DFT results

As on N's site next to Fe on Ga's site in wurtzite GaN [P63mc] (charge +1, spin 2, about C3v symmetry, nucleus: Ga with 4 N at 1.94 to 2.00 Å, 4.66 Å from the atom with the most spin) was studied in DD-PBE0 on HSE06 geometries (remark: may be spin-contaminated), where its ⁶⁹Ga nuclear quadrupole coupling eQV_zz/h equals 12.8 MHz and its site spin magnetisation (Voronoi-cell integration) equals 0.003 electrons.